C11H17ClPd (space group P-1) was studied in r2SCAN+rVV10, where its Cl 3p-band center vs. VBM (occupied states) equals -2.38 eV.

Within r2SCAN+rVV10, Cs$_{2}$SiSeS$_{2}$ (space group #12) is found to have an electron effective mass m* of 1.40 m_0.

Cr4ZnGaC2 (space group P-6m2) was studied in DFT-r2SCAN, where its CIE 1976 lightness equals 77, its CIE 1976 a* coordinate equals -1, its colour coordinate b* equals 10 and its colour coordinate C* (CIELAB) equals 10.

Sn$_{2}$Zr$_{9}$Hf (space group #123) was studied in DFT-r2SCAN, where its occupation n_5d per Hf atom equals 2.9, its E$_{F}$-referenced center of mass of the occupied Hf 5d partial DOS equals -1.42 eV, its occupation n_4d per Zr atom equals 3.1, its E$_{F}$-referenced center of mass of the occupied Zr 4d partial DOS equals -1.47 eV, its occupation n_5s per Sn atom equals 1.3 and its E$_{F}$-referenced center of mass of the occupied Sn 5s partial DOS equals -8.10 eV.

CaSrF$_{4}$ (space group #166) was studied in DFT-r2SCAN, where its Sr-site V$_{zz}$ equals -0.60 ×10²¹ V/m², its strontium electric field gradient (EFG) asymmetry parameter equals 0.00, its magnitude of the Sr quadrupole coupling constant equals 4.43 MHz, its highest-frequency Sr NQR line equals 0.738 MHz, its Ca-site V$_{zz}$ equals -0.33 ×10²¹ V/m² and its calcium electric field gradient (EFG) asymmetry parameter equals 0.00.

Within r2SCAN shifted to the HSE06 gap, Ti$_{3}$Bi$_{6}$TeO$_{18}$ (space group #1) is found to have a RI (long-wavelength limit) of 2.33, an electronic part of the relative permittivity (ε$_{el}$) of 5.45, an optical constant n at 589 nm of 2.42, a birefringence Δn at long wavelengths of 0.039, a birefringence at a wavelength of 589 nm of 0.047 and a ν$_{d}$ of 22.

Within r2SCAN+rVV10, C$_{2}$H$_{6}$N$_{4}$S (space group #15) is found to have an occupation n_2p per C atom of 2.0, a C 2p-band center vs. VBM (occupied states) of -6.49 eV, an occupation n_1s per H atom of 0.5, a H 1s-band center vs. VBM (occupied states) of -7.96 eV, an occupation n_2p per N atom of 4.0 and a N 2p-band center vs. VBM (occupied states) of -5.25 eV.

Cu$_{2}$PdBa$_{2}$ (space group #12) was studied in DFT-r2SCAN, where its ε$_{2}$ at 3 eV excluding the intraband (Drude) term equals 9.6 and its ε$_{2}$ at 5 eV excluding the intraband (Drude) term equals 3.5.

Ru$_{3}$NiAs$_{8}$ (space group #10) was studied in DFT-r2SCAN, where its formation energy equals -0.38 eV atom⁻¹.

Within DFT-r2SCAN, Al$_{4}$IrRh$_{2}$Co (space group #166) is found to have a formation energy of -0.97 eV atom⁻¹.

Within DFT-HSE06, AcBrCl$_{2}$ (space group #6) is found to have a computed electronic band gap of 5.80 eV.

Within DFT-r2SCAN, Nb4Mo11B20 (space group Immm) is found to have a Nb 4d contribution to N(E$_{F}$) in states per eV per Nb atom of 0.44, a Mo 4d contribution to N(E$_{F}$) in states per eV per Mo atom of 0.80 and a B 2p contribution to N(E$_{F}$) in states per eV per B atom of 0.090.

Cr$_{3}$Cu$_{2}$AsS$_{8}$ (space group #166) was studied in DFT-r2SCAN, where its occupation n_4p per As atom equals 2.6, its occupation n_3p per S atom equals 4.6 and its E$_{F}$-referenced center of mass of the occupied S 3p partial DOS equals -3.38 eV.

Within r2SCAN+U+rVV10, FeCs$_{3}$Cl$_{5}$ (space group #140) is found to have a V/N of 33.5 Å³ per atom.

Ti3ZnB4 (space group Pmmm) was studied in DFT-r2SCAN, where its ε$_{2}$ at 3 eV excluding the intraband (Drude) term equals 14 and its ε$_{2}$ at 5 eV excluding the intraband (Drude) term equals 9.4.

HfCr$_{2}$Sr$_{3}$O$_{9}$ (space group #5) was studied in r2SCAN+U, where its shear elastic modulus equals 110 GPa, its Young modulus equals 274 GPa, its ν equals 0.24, its ρ equals 6.35 g/cm^3, its bulk modulus −V(∂P/∂V) equals 178 GPa and its A$_{U}$ equals 0.01.

Within DFT-r2SCAN, HfMnAu4 (space group C2/m) is found to have a stiffness matrix element C$_{46}$ of -10.5 GPa.

Within DFT-r2SCAN, Zn$_{4}$AuIrLa$_{2}$ (space group #38) is found to have a formation energy of -0.55 eV atom⁻¹.

AgPS2 (space group C2/c) was studied in DFT-r2SCAN, where its P-site V$_{zz}$ equals -11.0 ×10²¹ V/m² and its phosphorus electric field gradient (EFG) asymmetry parameter equals 0.25.

Within r2SCAN+rVV10, PuKBr$_{6}$ (space group #148) is found to have a distance between the nearest plutonium and bromine atoms of 2.68 Å and a distance between the nearest potassium and bromine atoms of 3.28 Å.

K$_{2}$ZnZr$_{2}$F$_{12}$·6H$_{2}$O (space group #14) was studied in r2SCAN shifted to the HSE06 gap, where its optical absorption edge at 1 μm⁻¹ (direct transitions only) equals 8.69 eV, its computed absorption onset relative to the band gap equals 1.11 eV, its optical absorption edge at 10 μm⁻¹ (direct transitions only) equals 9.30 eV, its optical absorption coefficient for vertical transitions at a wavelength of 589 nm equals 0.00 per μm and its ideal PCE at 0.5 μm absorber thickness (direct transitions only) equals 0.0 %.

MoTi$_{3}$Bi$_{6}$O$_{18}$ (space group #1) was studied in DFT-r2SCAN, where its Mo-site V$_{zz}$ equals 5.64 ×10²¹ V/m², its molybdenum electric field gradient (EFG) asymmetry parameter equals 0.63, its magnitude of the Mo quadrupole coupling constant equals 3.00 MHz and its highest-frequency Mo NQR line equals 0.843 MHz.

Within DFT-r2SCAN, InZrY$_{2}$N (space group #123) is found to have a bulk resistivity times mean free path along the axis where the product is largest of 23.0 ×10⁻¹⁶ Ω m².

Within DFT-r2SCAN, L12 Pt3Zn (space group Pm-3m) is found to have a stiffness matrix element C$_{11}$ of 295 GPa, a stiffness matrix element C$_{12}$ of 206 GPa and a stiffness matrix element C$_{44}$ of 99.7 GPa.